Computed values

Calculations on orthorhombic RhCo₁₁ [Pmm2] (external pressure of 15 GPa) with PBEsol yield a unit-cell parameter a of 2.448 Å, a b-axis lattice constant of 11.75 Å, a unit-cell parameter c of 4.215 Å, a volumetric mass density of 10.29 g/cm3, a mean nearest-neighbor separation of 2.386 Å and a shortest Co–neighbor distance in the first coordination shell of 2.366 Å.